Calculated properties

Sn2Se3 (R-3c), (10-11) surface, 8.7 Å film / PET-OMAD-S (machine-learned potential) / surface energy γ: 0.36 J/m²
(110)-oriented MgScNi surface (P4/mmm), 6.7 Å slab / r2SCAN / surface energy γ: 1.24 J/m²
Ti2Mo3 (C2/m), (100) surface, 12.7 Å film / PET-OMAD-S (machine-learned potential) / surface energy γ: 2.28 J/m²
(010)-oriented Cu2CdSiS3Se surface (Cm), 3.9 Å slab / PET-OMat-S (machine-learned potential) / surface energy γ: 0.40 J/m²